With PW91, we obtain for Mo3Pt (Pm-3m) a density of states within about 0.2 eV of the Fermi level of 0.875 states/eV per atom, a shear modulus (Hill average) of 114.9 GPa, a Young's modulus (Hill average) of 300.4 GPa, an elastic constant C11 of 345.9 GPa, an elastic constant C12 of 216.9 GPa and an elastic constant C44 of 169.0 GPa. Calculations on L10 NbIr with DFT (PBEsol) yield a density of states within about 0.2 eV of the Fermi level of 0.826 states/eV per atom, a mean Fermi velocity of 6.066 10⁵ m/s, a Drude plasma energy (mean over directions) of 7.685 eV, a Drude plasma energy (in the basal plane) of 7.734 eV, a Drude plasma energy (along c) of 7.586 eV and a resistivity times mean free path, ρλ (mean over directions) of 5.922 10⁻¹⁶ Ω m². Calculations on Ir2RhAl3 (P4/mmm) with DFT (PBE) (remark: doubtful) yield a density of states within about 0.2 eV of the Fermi level of 0.256 states/eV per atom. With DFT (PBEsol), we obtain for NbMo (R-3m) a density of states within about 0.2 eV of the Fermi level of 0.899 states/eV per atom, a mean Fermi velocity of 5.855 10⁵ m/s and an energy relative to the P2/m structure of 338.7 meV/atom. With vdW-DF-cx, we obtain for Ti2SiGe (C2/m) a density of states within about 0.2 eV of the Fermi level of 0.524 states/eV per atom and a mean Fermi velocity of 3.408 10⁵ m/s. Calculations on C15 YAl2 with DFT (PBEsol) yield a density of states within about 0.2 eV of the Fermi level of 0.640 states/eV per atom, a shear modulus (Hill average) of 63.60 GPa, a Young's modulus (Hill average) of 152.5 GPa, an elastic constant C11 of 182.2 GPa, an elastic constant C12 of 35.40 GPa and an elastic constant C44 of 57.79 GPa. In experiments on it, the C11 is 171 GPa. Calculations on Ti3AlC (Pm-3m) with AM05+SOC yield a density of states within about 0.2 eV of the Fermi level of 0.582 states/eV per atom. With r2SCAN meta-GGA, we obtain for GeBiGaTe4 (I-4m2) a density of states within about 0.2 eV of the Fermi level of 0.485 states/eV per atom.